DFT results

Bi2ThO4Cl2 (space group #139)
functional: r²SCAN+D4
minimum energy spacing between the highest and second-highest valence bands near the band edge: 0.19 eV
hole effective mass in the lightest direction: 0.74 m0
highest hole effective mass in any crystal direction: 3.42 m0
separation ΔE between the top valence band and the next lower band at the hole band edge: 0.48 eV